lanthanum lutetium niobium oxide (LaLuNb₂O₈) (No. 8)
functional: DFT (LDA)
energy of mixing ΔE_mix (reference states: LaNbO₄ and LuNbO₄, both in space group Cmc21): 10.78 meV/atom